First-principles data

Within DD-RSH-CAM, B1 K1 Na2 P2 (C2/m, No. 12) is found to have a computed excess of the smallest direct bandgap over the fundamental bandgap at the DD-RSH-CAM level of 0.31 eV.
antifluorite Rh<sub>2</sub>As was studied in r²SCAN, where its minimum over directions of the r2SCAN phonon-limited resistivity ρ at 300 K equals 4.54 μΩ cm, its ratio of the largest to the smallest principal resistivity calculated with r2SCAN equals 1, its phonon-limited electrical resistivity at 77 K from the Ziman formula equals 0.69 μΩ cm, its temperature coefficient of the phonon-limited resistivity at 300 K in r2SCAN equals 0.36 % per K, its r2SCAN Drude scattering time τ at 300 K equals 27.1 fs and its r2SCAN plasma frequency equals 6.31 eV.
Within r²SCAN, Cl2 Hf3 Tc1 (P4mm, No. 99) is found to have an integrated solar absorptance A<sub>sol</sub> of an optically flat surface of 57 %, a localised surface plasmon Q factor (−ε<sub>1</sub>/ε<sub>2</sub>) for 633 nm light of 0.00, a power reflection coefficient at 633 nm of 43 % and a light transmittance τ<sub>v</sub> of a layer of thickness 10 nm under daylight illumination of 27 %.
hexagonal Y(OH)<sub>3</sub> was studied in r²SCAN, where its ΔH<sub>f</sub> equals -2.10 eV per atom. In the lab, it shows a formation enthalpy of -1413 kJ/mol (298 K).